Compound & Symmetry & Method & 300 K mean free path of conduction electrons [nm] \\
\hline
HfNbMo$_{4}$ & P4/mmm, #123 & phonons alone in PBEsol, at 300 K & 16.1 \\
CoGe & P-62m, #189 & phonons alone in PBEsol, at 300 K & 19.1 \\
Sc$_{2}$InH$_{2}$ & I4/mmm, #139 & phonons alone in PBEsol, at 300 K & 10.1 \\
LaRhC$_{2}$ & Amm2, #38 & phonons alone in r2SCAN, at 300 K & 8.4 \\
Na$_{2}$Tl & Cmcm, #63 & phonons alone in PBEsol, at 300 K & 5.8 \\
L10 PdZn & P4/mmm, #123 & phonons alone in PBEsol, at 300 K & 32.4 \\
TiNb2B2 & P4/mbm & phonons alone in PBEsol, at 300 K & 5.9 \\
Nb$_{3}$GaC$_{2}$ & R3m, #160 & phonons alone in PBEsol, at 300 K & 6.1 \\